Simulation summary

VRuSi [No. 216]
functional: PBEsol
minimum optical phonon frequency ω_min at the Γ point (imaginary modes negative): 208.7 cm^-1

Pd2BiSn [No. 187]
functional: PET-OMAD-S (machine-learned potential)
minimum optical phonon frequency ω_min at the Γ point (imaginary modes negative): 97.63 cm^-1